Crystal, Space group, Case, Theory, Remark, Result
ordered GaP0.5As0.5, Pmn21, -, GFN1-xTB (tight binding), without LO-TO splitting, maximum zone-center phonon frequency (no LO-TO splitting) 321 1/cm
SnTe, P63/mmc, B4-type starting model, r²SCAN, -, energy relative to the rock-salt phase 151.4 meV per atom
BiCs3, Fm-3m, -, PET-OMat-S (machine-learned potential), -, c11 7.69 GPa; c12 8.05 GPa; c44 6.59 GPa
ordered Mg0.5Zn0.5O, P-6m2, biaxially strained by -1.5% in the (10-10) plane, PBEsol, -, length of lattice vector c 4.217 Å; calculated density 4.567 g/cm3; average nearest-neighbor distance 2.009 Å; shortest center-to-vertex distance in the Zn coordination polyhedron 2.009 Å; distance from zinc to the furthest atom in its first coordination sphere 2.108 Å; out-of-plane strain ε⊥ for the (10-10) orientation 1.844 %
MgSi8Ti11, P4/m, biaxially strained by +0.8% in the (001) plane, WC, -, calculated electronic band gap 0.00 eV
vacancy-ordered double perovskite Cl6Cs2Mo, -, -, MACE-MPA-0 (machine-learned potential), -, Voigt–Reuss–Hill shear modulus 3.41 GPa; Young's modulus (Voigt–Reuss–Hill average) 8.52 GPa; c11 11.00 GPa; c12 2.99 GPa; c44 3.06 GPa; ν (Hill average) 0.249
ordered Hf0.5Zr0.5O2, P-4m2, biaxially strained by -0.75% in the (001) plane, HSE06@PBE, -, calculated lowest direct bandgap 6.500 eV
CGe3Si6Sn2, P1, biaxially strained by +1% in the (010) plane, PBEsol, -, ΔE vs. the undeformed cell 2.261 meV per atom; mean in-plane stress σ∥ (positive = tensile) 1.667 GPa
ordered Ca0.5Sr0.5HfO3, Pmm2, -, PBE, -, cell volume per atom 14.3 A^3/atom
CoNiSi2, P21, "+3% [001] uniaxial strain, lateral dimensions fixed", PBE, -, density of states within about 0.2 eV of the Fermi energy 0.424 states/eV per atom; ΔE vs. the undeformed cell 8.391 meV per atom; longitudinal stress in uniaxial tension (+) or compression (−) 7.882 GPa
Al2As4BIn, P3m1, -, r²SCAN, -, calculated density 4.527 g/cm3; average nearest-neighbor distance 2.351 Å; a-axis length 3.928 Å; length of lattice vector c 13.16 Å; mean first-shell distance at the As site 2.416 Å
cubic Ag2O, Pn-3m, -, PBE, -, lowest zone-centre optic mode frequency (negative when imaginary) 43.51 1/cm